Calculated properties

HSE06 ΔSCF on r2SCAN geometries gives the Sn-N pair (Sn_{Si}–N_{i}) in Si (charge -1, atom: Sn with 4 Si at 2.55 to 2.61 Å, part of the defect) (remark: such values missed their lab check, which had only other elements; one k-point can split like atoms by about 0.3 eV) a core-level Sn 3d binding-energy shift (relative to Sn on Si's site at charge 0) of -0.08 eV. PBEsol ΔSCF on r2SCAN geometries gives the F-vacancy pair (F_{O}–V_{O}) in rutile SnO2 [P42/mnm, #136] (charge +1, atom: Sn with 4 O at 2.04 to 2.11 Å and 1 F at 2.27 Å, 1.9 Å from the defect) (remark: such values missed their lab check, which had only other elements) a core-level Sn 3d binding-energy shift (relative to the perfect crystal) of 0.14 eV. r2SCAN ΔSCF predicts that the Sn-N pair (Sn_{Hf}–N_{i}) in baddeleyite-type HfO2 (charge -1, on the O site with 3 Hf at 2.04 to 2.14 Å, atom: Sn with 1 N at 2.06 Å and 6 O at 2.07 to 2.29 Å, part of the defect) (remark: such values missed their lab check, which had only other elements) has a core-level Sn 3d binding-energy shift (relative to Sn on Hf's site at charge 0) of -0.39 eV, an initial-state part of the Sn 3d shift (relative to Sn on Hf's site at charge 0) of -0.26 eV and a final-state (screening) part of the Sn 3d shift (relative to Sn on Hf's site at charge 0) of -0.13 eV. r2SCAN ΔSCF gives the P-Sn pair (P_{Si}–Sn_{Si}) in alpha-quartz SiO2 [P3221, #154] (charge +1, atom: Sn with 4 O at 1.90 to 1.98 Å, part of the defect) (remark: such values missed their lab check, which had only other elements) a core-level Sn 3d binding-energy shift (relative to Sn on Si's site at charge 0) of 1.24 eV, an initial-state part of the Sn 3d shift (relative to Sn on Si's site at charge 0) of 1.26 eV and a final-state (screening) part of the Sn 3d shift (relative to Sn on Si's site at charge 0) of -0.02 eV. r2SCAN ΔSCF gives a H interstitial defect (H_{i}) in α-SnO (charge +1, atom: Sn with 3 O at 2.12 to 2.19 Å, 4.1 Å from the defect) (remark: such values missed their lab check, which had only other elements) a core-level Sn 3d binding-energy shift (relative to the perfect crystal) of 0.20 eV, an initial-state part of the Sn 3d shift (relative to the perfect crystal) of 0.41 eV and a final-state (screening) part of the Sn 3d shift (relative to the perfect crystal) of -0.21 eV. PBEsol ΔSCF on r2SCAN geometries gives the Sn-Zn pair (Sn_{Ga}–Zn_{Ga}) in InGaZnO4 [P2/m, #10] (Ga and Zn ordered in rows, charge 0, atom: Sn with 5 O at 1.96 to 2.07 Å, part of the defect) (remark: such values missed their lab check, which had only other elements) a core-level Sn 3d binding-energy shift (relative to Sn on Ga's site at charge +1) of -0.52 eV. r2SCAN ΔSCF predicts that the O-Sn pair (O_{N}–Sn_{Ga}) in GaN (charge 0, atom: Sn with 3 N at 2.14 Å and 1 O at 2.70 Å, part of the defect) (remark: such values missed their lab check, which had only other elements) has a core-level Sn 3d binding-energy shift (relative to Sn on Ga's site at charge +1) of -1.72 eV, an initial-state part of the Sn 3d shift (relative to Sn on Ga's site at charge +1) of -1.46 eV and a final-state (screening) part of the Sn 3d shift (relative to Sn on Ga's site at charge +1) of -0.26 eV. r2SCAN ΔSCF on HSE06 geometries gives a Sn atom (bonded to 6 O at 2.05 to 2.08 Å; 6.4 Å into the rutile SnO2 from the interface) in a stack of amorphous SiO2 on rutile SnO2(101) (remark: atoms' shifts narrowly missed their lab check; one small model of the interface) a core-level Sn 3d binding-energy shift (relative to the mean line inside the rutile SnO2) of 0.06 eV. r2SCAN ΔSCF predicts that the N-Sn pair (N_{O}–Sn_{Ga}) in beta-Ga2O3 [C2/m, #12] (charge 0, on the O site with 4 Ga at 1.87 to 2.07 Å and the Ga site with 6 O at 1.94 to 2.07 Å, atom: Sn with 5 O at 2.04 to 2.14 Å and 1 N at 2.06 Å, part of the defect) (remark: such values missed their lab check, which had only other elements) has a core-level Sn 3d binding-energy shift (relative to Sn on Ga's site at charge +1) of -0.84 eV, an initial-state part of the Sn 3d shift (relative to Sn on Ga's site at charge +1) of -0.76 eV and a final-state (screening) part of the Sn 3d shift (relative to Sn on Ga's site at charge +1) of -0.08 eV.